First-principles data

ordered SrZr₀.₅Ti₀.₅O₃ (I4/m), fluorine on the oxygen site (4-fold site), x_F = 8.33%
functional: PBEsol
unit-cell parameter a: 5.642 Å
unit-cell edge length c: 8.092 Å
average bond length at the dopant site (2 nearest neighbors): 2.175 Å
relative change in volume per atom: 1.292 %

Sb2Te3 (Immm)
functional: PET-MAD-S 1.6 (machine-learned potential)
formation energy per atom: 0.00 eV/atom
experiment: Sb2Te3 (rhombohedral, R-3m): formation enthalpy -56.5 kJ/mol (298 K)